Computed values

Bi2GaZr3Hf3 [P-62m, no. 189], (10-10) surface, 13.2 Å thick by HSE06 → D(E) averaged from about 0.2 eV below to about 0.2 eV above EF 0.655 states/eV per atom